DFT results

When Co adatom on a free-standing h-BN monolayer with a 21.8° 5-7 grain boundary with B-B bonds (as adsorbed, incident from above) is calculated with r2SCAN+rVV10 (remark: this method missed its lab check), the height above the sheet's mid-plane is 1.77 Å.
When an O atom (bonded to 1 In, 1 Ga and 1 Zn; 3.19 Å from the defect) at interstitial H (charge -1; as H on metal; nearest metals In at 1.8 Å, Zn at 2.0 Å, Zn at 2.5 Å, Ga at 3.2 Å and Zn at 3.2 Å) in a-InGaZnO4 (cooling rate 270 K/ps) is calculated with r2SCAN meta-GGA (remark: such values missed their lab check; a learned potential made the glass; usually not the lowest form at this charge; includes a lasting rearrangement of the glass), the quadrupole coupling C_Q of ¹⁷O is -4.56 MHz and the field-gradient asymmetry η is 0.39.
We ran CCSD(T)//ωB97X-D3(BJ) on the gas-phase dissociative ionization e⁻ + SiH2=NH → SiH2⁺ + NH + 2 e⁻ (parent molecule: silanimine) (remark: not checked against measurements) and found that its thermochemical threshold energy at 0 K is 13.73 eV.
We ran HSE06 ΔSCF on r2SCAN geometries on the O atom (of those within 4 Å) whose 1s level changes most at an O vacancy holding two H (charge 0) in amorphous In-Ga-Zn oxide (In:Ga:Zn = 3:1:1) (remark: not checked against measurements; a learned potential made the glass) and found that its core-level O 1s binding-energy shift (relative to its element's mean in the defect-free film, mean over 4 sites) is 0.11 eV, its core-level O 1s binding-energy shift (relative to its element's mean in the defect-free film, lowest of 4 sites) is -0.52 eV, its core-level O 1s binding-energy shift (relative to its element's mean in the defect-free film, highest of 4 sites) is 0.85 eV and its scatter (1σ) of the core-level O 1s binding-energy shift (over 4 sites) is 0.57 eV.
When the aqueous equilibrium [Sb(OH)3] + H3PO4 + H2O ⇌ [Sb(H2PO4)(OH)2(H2O)2] (ligand, in any protonation state: phosphate) is calculated with ωB97M-V/SMD//B3LYP-D4 with no outer waters (remark: not checked against measurements, and ωB97M-V/SMD's mean absolute error on binding constants is 8.1 log units), the log10 of the equilibrium constant at 25 °C is 1.5 and the standard Gibbs energy of reaction at 25 °C is -8.5 kJ/mol.
When the reaction Ru(CH2CHCHCH2)(PhEt)* + O* → Ru(PhEt)* + CH2CHCHCH2O* on Ru(10-15) (PhEt: ethylbenzene) is calculated with harmonic transition-state theory on optB88-vdW//rev-vdW-DF2 (remark: the same calculation in rev-vdW-DF2 missed its lab check on barriers; only an estimate, as no saddle converged), the log10 of the forward rate constant in s⁻¹ (200 °C, per site at unit coverages) is 1.4, the log10 of the forward rate constant in s⁻¹ (300 °C, per site at unit coverages) is 3.3, the log10 of the forward rate constant in s⁻¹ (400 °C, per site at unit coverages) is 4.7 and the log10 of the backward rate constant in s⁻¹ (300 °C, per site at unit coverages) is -1.3.
We ran LC-ωPBE-D3(BJ)/SMD//B3LYP-D4 on aqueous-phase scission of the tin–oxygen bond in Sn(OH)3-OSn(OH)3 (a molecular model for SnO2) by the F⁻ ion (4 additional explicit waters, etchant concentration 1 mol/L, via initial coordination of the entering group to the metal) (remark: this method missed its lab check; includes the metal's uptake of water; the metal may hold too few waters; forms with a further bridge, which can be much lower, were left out) and found that its Gibbs energy of the product complex relative to the separated reactants (25 °C) is -75.0 kJ/mol.
We ran r2SCAN meta-GGA on a Zn atom (with a share of the trapped electrons; neighbours O at 1.95, 2.04 and 2.11 Å; nearest metal Zn at 2.48 Å; 1.89 Å from the defect) at an O vacancy holding one H (charge -1; as H on metal; the missing O was bonded to 1 In and 3 Zn; nearest metals Zn at 1.9 Å, Zn at 2.0 Å, Zn at 2.1 Å, In at 2.1 Å and Zn at 3.0 Å) in a-InZnO (In:Zn = 1:3) (remark: such values missed their lab check; a learned potential made the glass; it may ionize in a larger cell; metals trap two of the electrons, and in HSE06 such forms are almost never as stable as charge +1) and found that its quadrupole coupling C_Q of ⁶⁷Zn is 14.5 MHz and its field-gradient asymmetry η is 0.68.
When the dissociation of rearranged MoI5⁺ into MoI4⁺ and I in the gas phase is calculated with ωB97M-V//ωB97X-D3(BJ) (remark: not checked against measurements; a ground state's spin is unsure), the dissociation energy at 0 K is 0.43 eV.
When an unsupported 8-cation-layer (101) slab cleaved from ferroelectric o-ZrO2 (Pca21) (polar direction c, strained +1.5% along both in-plane directions, no surface passivation) is calculated with r2SCAN+rVV10 (remark: not checked against measurements; it may have no barrier to the lower form; only metastable), the vacuum level at the polarization's positive face minus that at its negative face is -1.26 eV.
We ran HSE06-D3//r2SCAN+rVV10 on AlMe2Cl adsorbed on Si(100)-(2×1), with one OH and one H on each dimer, and every OH on the same side of the row (0.85 intact molecules per nm²) (remark: not checked against measurements) and found that its adsorption energy (against half a free [AlMe2Cl]2 molecule) is -0.95 eV.
We ran PBEsol ΔSCF on HSE06 geometries on the mean line of the regular N atoms inside the GaN in a stack of SiO2 on the polar faces of GaN (remark: one small model of the interface) and found that its core-level N 1s binding energy (from the valence band maximum of GaN, calibrated to one measured line) is 396.26 eV.
We ran LAK on r2SCAN geometries on InP (F-43m) with Si on 3.12% of the P sites (6.1×10²⁰ cm⁻³) (periodic array of neutral dopants, at the undoped r2SCAN+rVV10 lattice, no spin-orbit coupling) (remark: the same calculation in HSE06 missed its lab check) and found that its calculated change in the band gap (undoped host with as many holes in jellium) is 0.009 eV, its rise of the absorption edge (undoped host with as many holes in jellium) is 0.324 eV, its optical effective mass (undoped host with as many holes in jellium) is 0.554 m_e and its unscreened plasma energy (undoped host with as many holes in jellium) is 1.24 eV.
We ran DFT (PBEsol) on NiW3B3 [Cmcm] (crystal structure from r²SCAN, cell edges a, b, c in order of increasing length) and found that its ballistic conductance per area (across the (001) plane) is 0.479 ×10¹⁵ S/m², its ballistic conductance per area (across the (100) plane) is 0.483 ×10¹⁵ S/m², its ballistic conductance per area (across the (010) plane) is 0.535 ×10¹⁵ S/m², its ballistic conductance per area (across the (110) plane) is 0.494 ×10¹⁵ S/m², its ballistic conductance per area (across the (101) plane) is 0.484 ×10¹⁵ S/m² and its ballistic conductance per area (across the (011) plane) is 0.539 ×10¹⁵ S/m².
When a single Ge-for-Cu substitution in the uppermost atomic plane of Cu(111) is calculated with RPBE on rescaled rev-vdW-DF2 geometries (remark: the same calculation in rev-vdW-DF2 missed its lab check on pure metals), the substitution energy (Ge taken from solid Ge, Cu returned to solid Cu) is -0.55 eV and the segregation energy (from the like site 4.1 Å deep, negative if this site is favored) is -0.57 eV.
When a slab model of the tetragonal Hf0.5Zr0.5O2 (101) surface (P42/nmc, free-standing, 6 cation layers) (indexed on a 3.6 × 3.6 × 5.2 Å cell, Hf and Zr in alternate planes, bare, doped with 1 Si for Hf per 45 Å² cell, dopants in the middle layers) is calculated with r2SCAN on r2SCAN+rVV10 geometries (remark: not checked against measurements), the solution energy (taking up α-cristobalite and giving off monoclinic HfO2) is 0.821 eV per Si and the magnitude of the change on doping in the vacuum-level step is 0.08 eV.
We ran ωB97M-V//PBE0-D3(BJ) on the gas-phase reaction BF3 + NH3 → BF2(NH2) + HF (remark: not checked against measurements) and found that its reaction enthalpy at 298 K is 21.4 kJ/mol, its Gibbs energy of reaction at 298 K and 1 bar is 22 kJ/mol, its Gibbs energy of reaction at 500 K and 1 bar is 22 kJ/mol and its Gibbs energy of reaction at 700 K and 1 bar is 21 kJ/mol.
We ran DFT (PBEsol) on a perovskite superlattice with SrTiO3 and LaAlO3 layered parallel to the (110) plane (3 and 1 cation planes in turn, stress-free, space group Pmma, pseudocubic axes a ≤ b, single domain at 0 K and fixed strain) (remark: the same calculation in r2SCAN+rVV10 missed its lab check; its symmetry isn't settled; omits the quantum motion that keeps real SrTiO3 non-polar) and found that its lowest principal static permittivity is 79.4, its middle principal static permittivity is 108 and its highest principal static permittivity is 208.
When a Zn atom (bonded to 4 O; 3.48 Å from the defect) at an O vacancy (charge +2; the missing O was bonded to 2 Ga and 2 Zn; nearest metals Zn at 1.6 Å, Zn at 2.1 Å, Ga at 2.4 Å, Ga at 2.9 Å and Zn at 3.1 Å) in a-GaZnO (Ga:Zn = 1:2) is calculated with LAK on r2SCAN geometries (remark: such values missed their lab check; a learned potential made the glass; includes a lasting rearrangement of the glass), the quadrupole coupling C_Q of ⁶⁷Zn is 29.2 MHz.
We ran scalar-relativistic r2SCAN on an isolated pair of neutral Cl and Te atoms (lowest electronic state found, the interaction energy over the bare nuclei's repulsion) (remark: not checked against measurements) and found that its screening function (1.2 Å apart) is 0.00670, its screening function (1.3 Å apart) is 0.00480, its screening function (1.4 Å apart) is 0.00331, its screening function (1.5 Å apart) is 0.00218, its screening function (1.6 Å apart) is 0.00133 and its screening function (1.8 Å apart) is 0.000279.
When H interstitial in an amorphous Ga-Zn mixed oxide (Ga:Zn = 2:1 by moles of metal) (168-atom model no. 1, EF = E_CBM, chemical potential from ½H2) is calculated with DD-PBE0 (remark: a learned potential made the glass; not checked against measurements; includes a lasting rearrangement of the glass), the formation energy at the most stable site (charge -1, as a hydroxyl beside two trapped electrons) is -0.61 eV.
We ran optB88-vdW//r2SCAN+rVV10 on the reaction SiMe3(NHSiMe3) → hmds* + H* (by N-H scission, opening one of the surface's Si-N bonds; SiMe3(NHSiMe3) = hexamethyldisilazane) on amorphous Si3N4 with 4.3 NH2 and 4.3 NH per nm² (1.16 nm² cell) (remark: r2SCAN+rVV10 missed its lab check on barriers; its edge-sharing tetrahedra may be unusually reactive; one patch of a glass that a learned potential made; the saddle covers only part of the step; the slab has a lower form) and found that its activation barrier (from the adsorbed state) is 1.95 eV and its transition-state energy (relative to the separated reactants) is 0.95 eV.
When the gas-phase dissociative ionization e⁻ + AlH2I → AlHI⁺ + H + 2 e⁻ is calculated with B2GP-PLYP-D3(BJ)//ωB97X-D3(BJ) (remark: not checked against measurements), the thermochemical threshold energy at 0 K is 10.47 eV.
We ran transition-state theory on optB88-vdW//r2SCAN+rVV10 on the reaction Mo(cht)(CO)3 → Mo(cht)(CO)3* (between the inhibitors; Mo(cht)(CO)3 = tricarbonyl(cycloheptatriene)molybdenum) at a full inhibitor layer of (dimethylamino)trimethylsilane (bound by SiMe3(NMe2) → SiC5H14N* + ½ H2; 2.0 per nm²) on bare Mo(110) (1.54 nm² cell, gas at 10 Pa) (remark: not checked against measurements; from a constrained structure, not a true saddle; the inhibitors move aside, over an unknown barrier; the top may be a constrained point on the way into the layer; with estimated vibrations) and found that its Arrhenius activation energy of the reaction from the adsorbed state (250 °C) is 0.39 eV, its log10 of the rate constant of the reaction from the adsorbed state in s⁻¹ (250 °C) is 6.3, its log10 of the reverse rate constant in s⁻¹ (250 °C) is -24.7 and its log10 of the reaction probability per collision (250 °C) is -5.6.